r2SCAN predicts that the (100) tetragonal Al3Hf2La2NaO12 surface [I4_1/acd] has an E_surf of 1.45 J/m².